At the DFT-HSE06 level, an Al-on-N antisite (Al_N) in w-aluminum nitride (most stable geometry for each charge state) (remark: not checked against measurements) shows a change in charged-state formation energy at EF = VBM, q = -1, hydrostatic ΔV/V = -1.5% of 439 meV, a change in charged-state formation energy at EF = VBM, q = -1, hydrostatic ΔV/V = +1.5% of -435 meV, a change in defect formation energy at -2% biaxial strain in the (001) plane for charge state -1, with the Fermi level at the VBM of 904 meV, a change in defect formation energy at +2% biaxial strain in the (001) plane for charge state -1, with the Fermi level at the VBM of -1018 meV, a change in defect formation energy at -1% strain under uniaxial stress along [100] for charge state -1, most favorable orientation, Fermi level at the VBM of 114 meV and a change in defect formation energy at +1% strain under uniaxial stress along [100] for charge state -1, most favorable orientation, Fermi level at the VBM of -220 meV.
According to ωB97M-V//ωB97X-D3(BJ), the gas-phase dissociative ionization e⁻ + Ti(SH)4 → Ti(SH)3 + SH⁺ + 2 e⁻ (remark: not checked against measurements; unsure, as CCSD(T) disagrees) has a thermodynamic threshold energy at 0 K of 13.21 eV.
At the PBE0-D3(BJ) level, gaseous BHBr2 shows a d(B-H), centre to ligand of 1.185 Å, a d(B-Br), centre to ligand of 1.888 Å, an intrinsic atomic orbital (IAO) charge of the central B atom of -0.07 e and a q_Bader(B), central atom of 1.79 e.
According to transition-state theory on ωB97M(2)//PBE0-D3(BJ) with Lindemann falloff, the gas-phase reaction AlH(CH3)F → Al(CH3) + HF (remark: the same calculation in ωB97M-V missed its lab check on main-group rates) has a log10(k/s⁻¹) at 300 °C and 100 Pa N2 of -17.0.
At the PBEsol + non-self-consistent spin-orbit coupling on rescaled r2SCAN geometries level, a freestanding NW (wire axis ∥ [010], D = 0.75 nm) of RhSi (rhodium silicide) (space group Pnma) (10 atoms per unit cell, composition Rh5Si5) (remark: functionals differ widely on its moments; its moments gain little, and may vanish with more k-points) shows a density of states at the Fermi level of 0.582 states/(eV atom).
According to HSE06-D3(BJ)//r2SCAN+rVV10, the ligand transfer F* + AlCl(CH3)2 → CH3* + AlFCl(CH3), which hands CH3 to the added Al atom (originally bonded to 5 F; already with 2 CH3 in place of as many F) on α-AlF3(01-12) with one added AlF3 unit (1.92 nm² cell) (remark: r2SCAN+rVV10 missed its lab check on barriers; a higher saddle may lie on the way) has a reaction barrier with respect to the adsorbed reactant of 1.77 eV and an ETS − E_separated reactants of -0.44 eV.
According to DD-PBE0 on HSE06 geometries, a vacancy of C next to a vacancy of Si in 3C-SiC (space group F-43m) (3C polytype, charge -1, spin 1/2, about Cs symmetry, nucleus: C with 4 Si at 1.88 to 1.91 Å, 2.94 Å from the atom with the most spin) has an isotropic ¹³C hyperfine coupling constant of 14.3 MHz, a ¹³C anisotropic hyperfine parameter b (A∥ = a + 2b) of 3.34 MHz and a net spin within the atom's Voronoi cell of 0.031 electrons.
At the RPBE level, substitutional Cl on Si sites at the (011) twin boundary of MnP-type NiSi (area per solute atom of 0.66 nm²) (remark: not checked against measurements) shows a Δ(2γ_int) per solute atom in the Rice-Wang model, solute at its most stable site on either fracture surface (negative = embrittling) of -3.84 eV.
According to r2SCAN on r2SCAN+rVV10 geometries, a free-standing (100) film of 6 cation layers cut from monoclinic (P21/c) ZrO2 (with 1 HCl taken up on each face per 28 Å² cell) (remark: not checked against measurements) has a surface energy σ (mean of both faces, relative to the crystal and free HCl at 0 K) of 0.64 J/m2, a formation energy relative to monoclinic P21/c bulk and gas-phase HCl at 0 K of 183.6 meV per cation and a ΔE_ads per HCl vs. the bare slab (exothermic if negative) of -1.891 eV.
According to ωB97X-D3(BJ), the protonolysis reaction TiF4(g) + N2H4(g) → Ti(NH2NH)F3(g) + HF(g) has a length of the first reactant's titanium–fluorine bond undergoing reaction of 1.74 Å, a MBO of the reacting Ti–F bond in reactant 1 of 0.98, a q_Hirshfeld(Ti) in the first reactant of 0.84 e, a length of the reacting H–N bond in the second reactant of 1.02 Å and a Mayer bond order of the reacting H-N bond in the second reactant of 0.99.
According to HSE06-D3(BJ)//r2SCAN+rVV10, the reaction OH* + EtSH → SEt* + H2O (surface group's replacement) on MgO(111) hydroxylated to 13.1 bridging OH per nm² (surface cell area 0.91 nm²) (remark: not checked against measurements; the product isn't quite the equation's) has a reaction energy after desorption of the gaseous product, relative to the separated reactants of 0.49 eV.
According to DFT (LDA), Si-doped m-HfO2 (P21/c), 6.25 cat% Si (film constrained in plane to the (001) net of the polar phase, biaxially strained by -1%, own lowest-energy orientation, alloy modeled by one Hf30Si2O64 SQS) (remark: not checked against measurements; the monoclinic phase is strongly distorted) has an orientationally averaged static dielectric constant, clamped cell of 17.6, an out-of-plane static permittivity at fixed strain, long axis along the film normal and twofold axis in plane of 15.8, an ε∞ (mean) of 4.89, an ε_min^S (static, smallest principal value) of 15.4, an intermediate principal value of the clamped static dielectric tensor of 16.6 and a highest principal static relative permittivity at constant strain of 20.8.